1. (001) CoV2O10P2 surface (P2_1/c), outermost layer O, subsurface half a layer of P and 2 O: r2SCAN+U empty surface states below conduction bottom 0.19 eV, tensile surface stress averaged over directions 0.3 N/m
2. (001) Ag2Te4O11 surface (P-1), outermost layer Ag, subsurface half a layer of Te and O: r2SCAN empty surface states below conduction bottom 0.21 eV, tensile surface stress averaged over directions 1.9 N/m
3. SrMg2Bi2 intermetallic (P-3m1), (0001) surface, outermost layer Mg, subsurface Bi: r2SCAN+rVV10 empty surface states below conduction bottom 0.14 eV, tensile surface stress averaged over directions 0.3 N/m
4. Ba4Mg(CN2)4F2 (P21/c), (100) surface, ending in N over C: r2SCAN empty surface states below conduction bottom 0.18 eV, tensile surface stress averaged over directions -0.5 N/m
5. (001) Gd2ZnS2O14Te2 surface (P-1), outermost layer half a layer of Zn, subsurface O: r2SCAN empty surface states below conduction bottom 0.49 eV, tensile surface stress averaged over directions -0.1 N/m
6. calcium nickel oxide (Ca4NiO6) (R-3c), (01-12) surface, outermost layer half a layer of Ca, subsurface O: r2SCAN+U empty surface states below conduction bottom 0.26 eV, tensile surface stress averaged over directions 1.5 N/m
7. (001) tetragonal YOF surface (P4/nmm), outermost layer half a layer of F, subsurface Y: r2SCAN empty surface states below conduction bottom 0.47 eV, tensile surface stress averaged over directions 0.5 N/m
8. bismuth sulfide (BiS2) (P2_1), (001) surface, outermost layer Bi, subsurface S: r2SCAN+rVV10 empty surface states below conduction bottom 0.30 eV, tensile surface stress averaged over directions 0.7 N/m
9. (110) Pb3P2S8 surface (P2_13), outermost layer half a layer of Pb2S4, subsurface S: r2SCAN+rVV10 empty surface states below conduction bottom 0.65 eV, tensile surface stress averaged over directions 0.1 N/m
10. NiInGaF6 (P312), (11-20) surface, ending in F over F: r2SCAN+U empty surface states below conduction bottom 1.27 eV, tensile surface stress averaged over directions 0.2 N/m
11. Ba2ZnF6 (Cmce), (001) surface, ending in half a plane of F over F: r2SCAN empty surface states below conduction bottom 0.20 eV, tensile surface stress averaged over directions 0.5 N/m
12. (110) VAg3Se2S2 surface (Cmm2), outermost layer half a layer of Ag, subsurface Se: r2SCAN+rVV10 empty surface states below conduction bottom 0.25 eV, tensile surface stress averaged over directions 0.2 N/m
13. (100) ordered Ga0.875Al0.125P surface (F-43m), outermost layer half a layer of Ga, subsurface 4 P: r2SCAN empty surface states below conduction bottom 0.61 eV, tensile surface stress averaged over directions -0.1 N/m
14. rubidium barium tantalum sulfide (RbBaTaS4) (Pnma), (100) surface, outermost layer S (out of BaS), subsurface Ba: r2SCAN+rVV10 empty surface states below conduction bottom 0.14 eV, tensile surface stress averaged over directions 0.2 N/m
15. CaMg5Se6 (C2/m), (10-1) surface, ending in Se over CaMg5Se4: r2SCAN empty surface states below conduction bottom 0.14 eV, tensile surface stress averaged over directions 1.4 N/m
16. holmium gallium oxide (Ho3GaO6) (Cmc2_1), (100) surface, outermost layer half a layer of O, subsurface Ho, half a layer of O and HoGaO2: r2SCAN (remark: 4f levels left out) empty surface states below conduction bottom 0.71 eV, tensile surface stress averaged over directions -0.4 N/m
17. sodium beryllium arsenide (NaBeAs) (P6_3/mmc), (10-10) surface, outermost layer Be (out of BeAs), subsurface As (out of BeAs) and 2 Na: r2SCAN empty surface states below conduction bottom 0.66 eV, tensile surface stress averaged over directions 0.0 N/m
18. (100) URbO3Cl surface (P2_1/m), outermost layer Rb, subsurface O: r2SCAN empty surface states below conduction bottom 0.17 eV, tensile surface stress averaged over directions 0.2 N/m
19. (111) Na2IrO6H6 surface (P-1), outermost layer 3 H, subsurface 3 O: r2SCAN+rVV10 empty surface states below conduction bottom 0.26 eV, tensile surface stress averaged over directions 0.2 N/m
20. magnesium iron aluminum oxide (MgFeAlO4) (P4_122), (100) surface, outermost layer half a layer of Fe, subsurface 2 O: r2SCAN+U empty surface states below conduction bottom 0.15 eV, tensile surface stress averaged over directions 0.6 N/m
21. GdB3O6 (C2/c), (11-1) surface, ending in B (out of BO) over half a plane of O, B, O (out of BO) and O: r2SCAN empty surface states below conduction bottom 0.51 eV, tensile surface stress averaged over directions 0.6 N/m
22. (110) β-PbF2 surface, outermost layer PbF2, subsurface PbF2: r2SCAN empty surface states below conduction bottom 0.16 eV, tensile surface stress averaged over directions 0.4 N/m
23. yttrium tungsten oxide (Y6WO12) (R-3), (11-20) surface, outermost layer Y, subsurface O: r2SCAN empty surface states below conduction bottom 0.33 eV, tensile surface stress averaged over directions 0.8 N/m
24. lanthanum aluminum vanadium sulfide (La3AlVS7) (P6_3), (10-10) surface, outermost layer S, subsurface S and La: r2SCAN empty surface states below conduction bottom 0.19 eV, tensile surface stress averaged over directions 1.0 N/m
25. wurtzite GaN (P63mc), (10-10) surface, ending in GaN over GaN: r2SCAN empty surface states below conduction bottom 0.17 eV, tensile surface stress averaged over directions -1.5 N/m
26. barium aluminum oxide (BaAl4O7) (C2/c), (001) surface, outermost layer O, subsurface O and Al2O: r2SCAN empty surface states below conduction bottom 0.35 eV, tensile surface stress averaged over directions 1.2 N/m
27. Nb2Pd3S8 (Pbam), (110) surface, ending in Pd over S, S and Nb: r2SCAN empty surface states below conduction bottom 0.24 eV, tensile surface stress averaged over directions 0.0 N/m
28. paramelaconite (Cu4O3), (112) surface, outermost layer half a layer of Cu2O2, subsurface Cu2O: r2SCAN empty surface states below conduction bottom 0.25 eV, tensile surface stress averaged over directions 0.7 N/m
29. (110) CuAs2O6 surface (C2/c), outermost layer O (out of AsO), subsurface As (out of AsO) and 2 O: r2SCAN empty surface states below conduction bottom 0.35 eV, tensile surface stress averaged over directions 1.3 N/m
30. Bi3O5 (P-1), (010) surface, ending in Bi over Bi, O and 2 O: r2SCAN empty surface states below conduction bottom 0.49 eV, tensile surface stress averaged over directions 2.5 N/m
31. (001) MnNa2P2O7 surface (P-1), outermost layer NaO, subsurface P: r2SCAN+U empty surface states below conduction bottom 0.65 eV, tensile surface stress averaged over directions -0.3 N/m
32. (0001) CrYSeO6 surface (P-31c), outermost layer half a layer of CrSe, subsurface 3 O: r2SCAN+U empty surface states below conduction bottom 1.19 eV, tensile surface stress averaged over directions 0.6 N/m